DFT results

MnSi(BO₃)₂ in R3̄, no. 148 by r2SCAN+U -> energy of formation -2.65 eV/atom
ScMgMn₆Ge₅ in R3m, no. 160 by r2SCAN -> energy of formation -0.16 eV/atom
K2TlFe3O6 in C2/m by r2SCAN -> energy of formation -1.44 eV/atom
SrAl₂Si₄ in Cmc2₁, no. 36, no spin by r2SCAN+D3 -> energy of formation -0.18 eV/atom
Sc₃Ir₃Si₄ in Im3̄m, no. 229 by PBE -> energy of formation -0.60 eV/atom
KPt₃In₄ in P4/mmm, no. 123 by r2SCAN -> energy of formation -0.51 eV/atom
Ti₃Co₄SnSi₂ in P3m1, no. 156 by r2SCAN -> energy of formation -0.58 eV/atom
Fr₃CrO₄F in I4/mcm, no. 140 by r2SCAN -> energy of formation -2.27 eV/atom
Ca₃MnS₄ in Cmmm, no. 65 by r2SCAN -> energy of formation -2.07 eV/atom
K2CoF6 in Fm-3m by r2SCAN+U -> energy of formation -2.50 eV/atom
Mo9P in Cmcm by PBE -> energy of formation -0.06 eV/atom
CsYZn3Te5 in R3m by r2SCAN -> energy of formation -0.98 eV/atom
Ti₂NbAs₃ in P6₃/mmc, no. 194 by r2SCAN -> energy of formation -0.91 eV/atom
Cs₂PdI₆ in I4/mmm, no. 139 by r2SCAN+rVV10 -> energy of formation -0.93 eV/atom
MnCoGe in F4̄3m, no. 216 by r2SCAN -> energy of formation -0.06 eV/atom
CeOF₂ in Pna2₁, no. 33 by r2SCAN -> energy of formation -3.84 eV/atom